{"compound": "orthorhombic AlCoRu", "space_group": "Cmcm", "method": "optB88-vdW", "remark": "doubtful: it includes the strain energy of another functional's geometry", "formation enthalpy [eV atom⁻¹]": -0.18}
{"compound": "rhombohedral SnNiO3", "space_group": "R-3", "method": "GGA-PBEsol", "formation enthalpy [eV atom⁻¹]": -1.23}
{"compound": "trigonal BiSnIn2Ag", "space_group": "P3m1", "method": "MS2", "remark": "doubtful: it includes the strain energy of another functional's geometry", "formation enthalpy [eV atom⁻¹]": 0.06}
{"compound": "trigonal Au9Pt2Li", "space_group": "P-3m1", "method": "r²SCAN", "formation enthalpy [eV atom⁻¹]": -0.12}
{"compound": "tetragonal CuLa2LiO2S2", "space_group": "P-4m2", "method": "PBEsol+D3(BJ)", "formation enthalpy [eV atom⁻¹]": -2.46}
{"compound": "Ca2Zn3S5", "space_group": "R3m", "method": "PET-MAD-S 1.6 (machine-learned potential)", "formation enthalpy [eV atom⁻¹]": -1.38}
{"compound": "FeB-type ZrSi", "method": "optPBE-vdW", "formation enthalpy [eV atom⁻¹]": -0.87, "measured": "formation enthalpy -37 kcal/mol (FeB type, 298 K)"}
{"compound": "rhombohedral AlOsCl6", "space_group": "R-3m", "method": "r²SCAN+rVV10", "remark": "not the ground state", "formation enthalpy [eV atom⁻¹]": -1.08}
{"compound": "orthorhombic Ni2CaLa2", "space_group": "Cmmm", "method": "MACE-MPA-0 (machine-learned potential)", "formation enthalpy [eV atom⁻¹]": -0.27}
{"compound": "orthorhombic Al2Ga2N3Sb", "space_group": "Cmm2", "method": "vdW-DF-cx", "remark": "doubtful: it includes the strain energy of another functional's geometry", "formation enthalpy [eV atom⁻¹]": -0.39}
{"compound": "Ba2BO3Br", "space_group": "P321", "method": "optB88-vdW", "formation enthalpy [eV atom⁻¹]": -3.04}
{"compound": "trigonal In2AlP2Bi", "space_group": "P-3m1", "method": "GGA-PBEsol", "formation enthalpy [eV atom⁻¹]": -0.11}
{"compound": "trigonal Sn2MoSc3N2", "space_group": "P3m1", "method": "BEEF-vdW", "formation enthalpy [eV atom⁻¹]": -0.95}
{"compound": "monoclinic ordered In0.25Al0.75P0.5Sb0.5", "space_group": "C2", "method": "MACE-MPA-0 (machine-learned potential)", "formation enthalpy [eV atom⁻¹]": -0.31}
{"compound": "FrZnI3", "space_group": "P63/mmc", "method": "GGA-PBEsol", "formation enthalpy [eV atom⁻¹]": -1.08}
{"compound": "monoclinic In5N2PSbAs", "space_group": "Cm", "method": "GGA-PBEsol", "formation enthalpy [eV atom⁻¹]": 0.07}
{"compound": "tetragonal Ru3Ta2Lu", "space_group": "P4/mmm", "method": "HSE", "formation enthalpy [eV atom⁻¹]": -0.62}
{"compound": "hexagonal Al3Ga2RuSc3", "space_group": "P-62m", "method": "AM05", "formation enthalpy [eV atom⁻¹]": -0.65}
{"compound": "monoclinic InZnCsBr2Cl4", "space_group": "C2", "method": "GGA-PBEsol", "formation enthalpy [eV atom⁻¹]": -1.33}
{"compound": "cubic InIr2Sc", "space_group": "Fm-3m", "method": "HSE", "remark": "doubtful: it includes the strain energy of another functional's geometry", "formation enthalpy [eV atom⁻¹]": -0.86}
{"compound": "monoclinic ordered Zn0.25Cd0.75S0.5Se0.5", "space_group": "Cm", "method": "HSE", "formation enthalpy [eV atom⁻¹]": -0.79}
{"compound": "tetragonal CuPd2Mg3", "space_group": "P4/mmm", "method": "HSE", "formation enthalpy [eV atom⁻¹]": -0.61}
{"compound": "orthorhombic VTaGe", "space_group": "Fmmm", "method": "r²SCAN", "formation enthalpy [eV atom⁻¹]": -0.21}
{"compound": "trigonal Al5GaN6", "space_group": "P31m", "method": "LDA", "remark": "doubtful: it includes the strain energy of another functional's geometry", "formation enthalpy [eV atom⁻¹]": -1.53}